Ca₂InSbO₆ (P2₁/c, monoclinic) was studied in r2SCAN, where its magnitude of e²qQ/h at the In site equals 39.2 MHz, its In NQR frequency ν_NQR (highest line) equals 6.18 MHz, its Sb-site Vzz equals -1.41 ×10²¹ V/m², its electric field gradient asymmetry η at the antimony nucleus equals 0.88, its magnitude of e²qQ/h at the Sb site equals 18.5 MHz and its Sb NQR frequency ν_NQR (highest line) equals 5.00 MHz.
Within r²SCAN+rVV10, Rb₂Ag₂HfTe₄ (C222, orthorhombic) is found to have an electron band mass of 0.57 m₀.
Within r2SCAN, Sc₂WIr₅B₂ (P4/mbm, tetragonal) is found to have a C_abs/V of a small sphere in water (400–700 nm) of 11 μm²/μm³ and a C_abs/V of a small sphere in water (700–1350 nm) of 3.3 μm²/μm³.
Ti2O (Cmcm) was studied in r2SCAN, where its unscreened Drude ħω_p equals 3.11 eV, its minimum unscreened plasma energy over polarizations equals 2.12 eV, its lowest plasmon energy equals 15.22 eV, its −ε′/ε″ (633 nm) equals 0.02, its solar-weighted absorptance of an optically thick sample equals 43 % and its visible light transmission (VLT) through a 10 nm film equals 23 %.
Within r2SCAN, Ta4SnGeC2 (P-6m2) is found to have a Ta 5d orbital occupancy per atom of 4.0, an occupied Ta 5d band center relative to the Fermi level of -3.75 eV, a Sn 5s orbital occupancy per atom of 1.4, an occupied Sn 5s band center relative to the Fermi level of -8.38 eV, a Sn 5p orbital occupancy per atom of 2.8 and an occupied Sn 5p band center relative to the Fermi level of -4.12 eV.
Ca(NH₃BH₃)₂(BH₄)₂ (Aea2, orthorhombic) was studied in r²SCAN+rVV10, where its magnitude of e²qQ/h at the N site equals 1.26 MHz and its N NQR frequency ν_NQR (highest line) equals 1.00 MHz.
Within r²SCAN+U, Ca₂ScCrO₆ (P2₁/c, monoclinic) is found to have an absolute difference between majority- and minority-spin VBM energies of 0.68 eV and an onset of opposite-spin states above the bottom of the conduction band of 1.05 eV.
Mg₆NiIn₂ (P6̄2m, hexagonal) was studied in r2SCAN, where its magnitude of e²qQ/h at the In site equals 214 MHz and its In NQR frequency ν_NQR (highest line) equals 35.6 MHz.
Within r²SCAN+rVV10, KLiUSe₃ (Cmcm, orthorhombic) is found to have an occupied Se 4p band center relative to the Fermi level of -2.73 eV.
CaCu₂Al₂ (I4/mmm, tetragonal) was studied in r2SCAN, where its second-order elastic constant C11 equals 120 GPa, its second-order elastic constant C12 equals 48.5 GPa, its second-order elastic constant C13 equals 62.8 GPa, its second-order elastic constant C33 equals 116 GPa, its second-order elastic constant C44 equals 44.8 GPa and its second-order elastic constant C66 equals 39.9 GPa.
Within r²SCAN+U, Mn₂FeSnO₆ (P1, triclinic) is found to have a net magnetization of 0.40 μ_B/atom.
Within r²SCAN shifted to the HSE06 gap, CsSbTeO₆ (P312, trigonal) is found to have a direct absorption onset at α = 1 μm⁻¹ of 5.14 eV, a calculated E_onset − Eg of 0.64 eV, a direct absorption onset at α = 10 μm⁻¹ of 5.46 eV, an optical absorption coefficient for vertical transitions at a wavelength of 589 nm of 0.00 per μm and an ideal PCE at 0.5 μm absorber thickness (direct transitions only) of 0.0 %.
Within r2SCAN, Cs₃PuO₄(OH)₂·H₂O (P2₁/c, monoclinic) is found to have an abs(m_spin) on Pu (SOC) of 0.91 μB and a net spin magnetic moment including spin–orbit interaction of 0.96 μB per formula unit.
Y₂AgGa (Amm2, orthorhombic) was studied in r2SCAN, where its ρ × λ (worst axis) equals 36.1 ×10⁻¹⁶ Ω m² and its spin polarization of the current equals 2 %.
Rb2K3OsO6 (C2/m) was studied in r2SCAN, where its average QTAIM charge of Rb equals 0.84 e, its average QTAIM charge of K equals 0.83 e, its average QTAIM charge of Os equals 2.72 e and its average QTAIM charge of O equals -1.15 e.
NiIr₂ (I4/mmm, tetragonal) was studied in r2SCAN, where its DOS(EF) equals 1.00 per eV per atom.